When an O atom (bonded to 3 In and 1 Ga; 2.78 Å from the defect) at interstitial H (charge +1; as a hydroxyl; nearest metals In at 2.6 Å, In at 2.6 Å, In at 2.8 Å, Ga at 3.3 Å and In at 3.3 Å) in InGaZnO₄ in the amorphous phase is calculated with LAK on r²SCAN geometries (remark: such values missed their lab check; a learned potential made the glass), the ¹⁷O quadrupolar coupling constant C_Q is 1.86 MHz.